Simulation summary

r2SCAN+rVV10 gives the band of the antisymmetric C-H stretch of CH3 bonded to O (6 modes per cell) at the reacting site before the step O-Hf(OMe)3* + H2S → O-Hf(OMe)2(SH)* + MeOH (earlier: Hf(OMe)4 monomer binds at O-H and loses OMe as MeOH) on α-cristobalite SiO2(101) with 4.9 single silanols per nm² (1.6 nm² cell) (remark: such values missed their lab check in r2SCAN+rVV10) an intensity-weighted centroid of the harmonic frequencies of 3063 1/cm, an anharmonic wavenumber estimated from a Morse potential of 2931 1/cm and a harmonic wavenumber with deuterium substituted for hydrogen of 2272 1/cm.